Q: What does DFT (r2SCAN) give for orthorhombic In2PdYb [#63]?
A: The atomic volume is 22.3 Å³/atom.

Q: What does r²SCAN, quasi-harmonic to first order give for B20 CoSi [P213]?
A: The α_V/3 at 300 K (r2SCAN) is 8.7 10⁻⁶/K, the average linear thermal expansion coefficient from 300 to 1000 K calculated with r2SCAN is 9.8 10⁻⁶/K, the Grüneisen γ (300 K, r²SCAN) is 1.86 and the constant-volume thermal pressure coefficient at 300 K from the r2SCAN functional is 6.20 MPa/K.
When it is measured, the linear thermal expansion coefficient is 11.1 10⁻⁶/K (293 to 1073 K).

Q: What does DFT (r2SCAN) give for Ta5Mo2 [I4/mmm]?
A: The solar absorptance of a flat surface is 35 %, the plasmonic FOM (−Re ε/Im ε) at 633 nm is 0.00, the R(633 nm) is 51 %, the visible light transmission (VLT) at 10 nm film thickness is 24 %, the reflectance difference between polarizations at 633 nm is 0 points and the ratio of the two largest principal plasma energies (smaller/larger) is 1.

Q: What does DFT (r2SCAN) give for orthorhombic cesium tribromogermanate [#36]?
A: The formation enthalpy is -1.22 eV per atom.

Q: What does r²SCAN+rVV10 give for Li2BC [R3m]?
A: The width of the transparency window above the lowest plasmon is 0.37 eV, the hyperbolic window width ΔE is 1.32 eV, the chroma √(a*² + b*²) is 68, the lightness in CIE L*a*b* colour space is 82, the a* (CIE 1976 L*a*b*) is -14 and the CIELAB b* is 67.

Q: What does r²SCAN+rVV10 give for 2H beta-gallium monoselenide?
A: The wavenumber of the lowest optical phonon at the Γ point is 18 cm⁻¹ and the maximum zone-center phonon frequency with LO-TO splitting is 310 cm⁻¹.

Task: estimate the r²SCAN+rVV10 result for KNa2PO4 [I-42m].
Answer: total magnetic moment per atom 0.00 Bohr magnetons per atom

Task: estimate the DFT (r2SCAN) result for trigonal BBe2Co2Ni [#164].
Answer: formation enthalpy -0.29 eV per atom

Q: What does DFT (r2SCAN) give for tetragonal Ge5Pt4Zn3 [#115]?
A: The atomic volume is 17.6 Å³/atom.

Task: estimate the r²SCAN+rVV10 result for cubic Ba2O6PdTi [#225].
Answer: density 6.87 g/cm³, E_hull (compound itself excluded from the hull) 27 meV/atom and energy of cohesion 5.67 eV per atom

Task: estimate the r²SCAN+rVV10 result for trigonal Ag3BCs2H4 [#156].
Answer: atomic volume 21.7 Å³/atom

Task: estimate the DFT (PBE) result for tetragonal NbNi2Si2 [#139].
Answer: density 6.78 g/cm³, E_hull (compound itself excluded from the hull) 56 meV/atom, energy of cohesion 5.71 eV per atom and D(E_F) 0.57 per eV per atom

Task: estimate the hybrid DFT (HSE06) result for CuHg2AlTe4 [I-42m].
Answer: computed E_gap 0.96 eV

Task: estimate the r²SCAN, of the electrons alone, at long wavelengths result for monoclinic S6Ti2Zr [#12].
Answer: real part of the refractive index 3.358 and birefringence Δn 1.432

Task: estimate the r²SCAN+rVV10 result for orthorhombic NO4Pr [#54].
Answer: formation enthalpy -1.84 eV per atom

Task: estimate the r²SCAN, from the Fermi surface result for tetragonal LiO9W3 [#123].
Answer: mean plasma frequency 3.83 eV

Q: What does DFT (r2SCAN) give for tetragonal Mg2Zr [#129]?
A: The atomic volume is 22.5 Å³/atom.

Q: What does DFT (r2SCAN) give for orthorhombic K2PtTe2 [#71]?
A: The minimum vertical gap E_g,dir of the model's initial r²SCAN bands is 1.59 eV.

Q: What does DFT (r2SCAN) give for monoclinic O4SiSn [#13]?
A: The density is 6.07 g/cm³, the E_hull (compound itself excluded from the hull) is 142 meV/atom and the energy of cohesion is 5.52 eV per atom.

Q: What does DFT (r2SCAN) give for tetragonal HfTeTi2 [#123]?
A: The formation enthalpy is -0.29 eV per atom.

Q: What does hybrid DFT (HSE06) give for tetragonal hafnium(IV) silicate [#141]?
A: The total magnetic moment per atom is 0.00 Bohr magnetons per atom.

Q: What does DFT (PBEsol) give for cubic CeNiPb [#216]?
A: The density is 9.99 g/cm³.

Task: estimate the hybrid DFT (HSE06) result for triclinic H2LaNaO3 [#2].
Answer: ion-clamped dielectric constant 2.98, wavenumber of the lowest optical phonon at the Γ point -44 cm⁻¹ and maximum zone-center phonon frequency with LO-TO splitting 3784 cm⁻¹

Task: estimate the DD-RSH-CAM with spin-orbit coupling result for orthorhombic AgNa3S2 [#72].
Answer: computed smallest vertical gap relative to the band gap E_g, both from DD-RSH-CAM 0.40 eV